Computed values

Task: estimate the detailed balance with unit sticking on optB88-vdW//rev-vdW-DF2 result for CH3I adsorbed on Mo(111) (remark: the same calculation in rev-vdW-DF2 missed its lab check on binding energies).
Answer: log10 of the desorption rate constant in s⁻¹ (200 °C) 3.4, log10 of the desorption rate constant in s⁻¹ (300 °C) 5.4 and log10 of the desorption rate constant in s⁻¹ (400 °C) 6.7